Computed values

* an isolated pair of neutral Zr and Cs atoms, lowest electronic state found, head-on collision, by centre-of-mass energy: scalar-relativistic ωB97M-V (remark: not checked against measurements) turning-point distance for a collision energy of 1000 eV 0.709 Å, turning-point distance for a collision energy of 3000 eV 0.506 Å
* Ca–Kr pair (neutral atoms, isolated), lowest electronic state found, head-on collision, vs. center-of-mass energy: scalar-relativistic r2SCAN (remark: not checked against measurements) turning-point distance for a collision energy of 1 eV 2.473 Å, turning-point distance for a collision energy of 3 eV 2.124 Å, turning-point distance for a collision energy of 10 eV 1.770 Å, turning-point distance for a collision energy of 30 eV 1.442 Å, turning-point distance for a collision energy of 100 eV 1.087 Å, turning-point distance for a collision energy of 300 eV 0.807 Å
* an isolated pair of neutral Ti and Y atoms, lowest electronic state found, head-on collision, by centre-of-mass energy: scalar-relativistic ωB97M-V (remark: not checked against measurements) turning-point distance for a collision energy of 1 eV 1.924 Å, turning-point distance for a collision energy of 3 eV 1.767 Å, turning-point distance for a collision energy of 10 eV 1.550 Å, turning-point distance for a collision energy of 30 eV 1.320 Å, turning-point distance for a collision energy of 100 eV 1.049 Å, turning-point distance for a collision energy of 300 eV 0.810 Å
* an isolated pair of neutral Be and B atoms, lowest electronic state found, head-on collision, by centre-of-mass energy: scalar-relativistic PBE0 (remark: not checked against measurements) turning-point distance for a collision energy of 1000 eV 0.1446 Å, turning-point distance for a collision energy of 3000 eV 0.0666 Å
* Br–Mo pair (neutral atoms, isolated), lowest electronic state found, head-on collision, vs. center-of-mass energy: scalar-relativistic PBE0 (remark: not checked against measurements) turning-point distance for a collision energy of 1 eV 1.871 Å, turning-point distance for a collision energy of 3 eV 1.796 Å, turning-point distance for a collision energy of 10 eV 1.635 Å, turning-point distance for a collision energy of 30 eV 1.415 Å, turning-point distance for a collision energy of 100 eV 1.139 Å, turning-point distance for a collision energy of 300 eV 0.885 Å
* Ni–Cd pair (neutral atoms, isolated), lowest electronic state found, head-on collision, vs. center-of-mass energy: scalar-relativistic MP2 (remark: not checked against measurements; less sure, as one determinant describes the pair poorly) turning-point distance for a collision energy of 30 eV 1.360 Å
* an isolated pair of neutral Cr and Lu atoms, lowest electronic state found, head-on collision, by centre-of-mass energy: scalar-relativistic PBE0 (remark: not checked against measurements) turning-point distance for a collision energy of 1 eV 2.001 Å, turning-point distance for a collision energy of 3 eV 1.752 Å, turning-point distance for a collision energy of 10 eV 1.512 Å, turning-point distance for a collision energy of 30 eV 1.287 Å, turning-point distance for a collision energy of 100 eV 1.039 Å, turning-point distance for a collision energy of 300 eV 0.830 Å
* an isolated pair of neutral Li and Re atoms, lowest electronic state found, head-on collision, by centre-of-mass energy: scalar-relativistic r2SCAN (remark: not checked against measurements; lacks spin-orbit coupling, which matters here) turning-point distance for a collision energy of 1 eV 1.791 Å, turning-point distance for a collision energy of 3 eV 1.590 Å, turning-point distance for a collision energy of 10 eV 1.246 Å, turning-point distance for a collision energy of 30 eV 0.990 Å, turning-point distance for a collision energy of 100 eV 0.741 Å
* Zn–Tl pair (neutral atoms, isolated), lowest electronic state found, head-on collision, vs. center-of-mass energy: scalar-relativistic Hartree-Fock (remark: not checked against measurements) turning-point distance for a collision energy of 300 eV 0.917 Å, turning-point distance for a collision energy of 1000 eV 0.675 Å, turning-point distance for a collision energy of 3000 eV 0.4976 Å
* Ar–Cr pair (neutral atoms, isolated), lowest electronic state found, head-on collision, vs. center-of-mass energy: scalar-relativistic MP2 (remark: not checked against measurements) turning-point distance for a collision energy of 1 eV 2.158 Å, turning-point distance for a collision energy of 3 eV 1.859 Å, turning-point distance for a collision energy of 30 eV 1.236 Å, turning-point distance for a collision energy of 100 eV 0.927 Å, turning-point distance for a collision energy of 300 eV 0.705 Å, turning-point distance for a collision energy of 1000 eV 0.4778 Å
* Fe–Xe pair (neutral atoms, isolated), lowest electronic state found, head-on collision, vs. center-of-mass energy: scalar-relativistic PBE0 (remark: not checked against measurements) turning-point distance for a collision energy of 1 eV 2.373 Å, turning-point distance for a collision energy of 3 eV 2.033 Å, turning-point distance for a collision energy of 10 eV 1.698 Å, turning-point distance for a collision energy of 30 eV 1.411 Å, turning-point distance for a collision energy of 100 eV 1.112 Å, turning-point distance for a collision energy of 300 eV 0.869 Å
* homonuclear pair of neutral niobium atoms in isolation, lowest electronic state found, head-on collision, vs. center-of-mass energy: scalar-relativistic PBE0 (remark: not checked against measurements) turning-point distance for a collision energy of 1 eV 1.653 Å, turning-point distance for a collision energy of 3 eV 1.602 Å, turning-point distance for a collision energy of 10 eV 1.490 Å, turning-point distance for a collision energy of 30 eV 1.334 Å, turning-point distance for a collision energy of 100 eV 1.116 Å, turning-point distance for a collision energy of 300 eV 0.902 Å
* Sr–Re pair (neutral atoms, isolated), lowest electronic state found, head-on collision, vs. center-of-mass energy: scalar-relativistic Hartree-Fock (remark: not checked against measurements) turning-point distance for a collision energy of 300 eV 0.948 Å, turning-point distance for a collision energy of 1000 eV 0.700 Å, turning-point distance for a collision energy of 3000 eV 0.515 Å
* Ru–Pd pair (neutral atoms, isolated), lowest electronic state found, head-on collision, vs. center-of-mass energy: scalar-relativistic LDA (remark: not checked against measurements) turning-point distance for a collision energy of 1000 eV 0.692 Å, turning-point distance for a collision energy of 3000 eV 0.4938 Å
* S–K pair (neutral atoms, isolated), lowest electronic state found, head-on collision, vs. center-of-mass energy: scalar-relativistic LDA (remark: not checked against measurements) turning-point distance for a collision energy of 1000 eV 0.4437 Å, turning-point distance for a collision energy of 3000 eV 0.2844 Å
* V–Bi pair (neutral atoms, isolated), lowest electronic state found, head-on collision, vs. center-of-mass energy: scalar-relativistic CCSD(T) (remark: not checked against measurements) turning-point distance for a collision energy of 1000 eV 0.657 Å, turning-point distance for a collision energy of 3000 eV 0.471 Å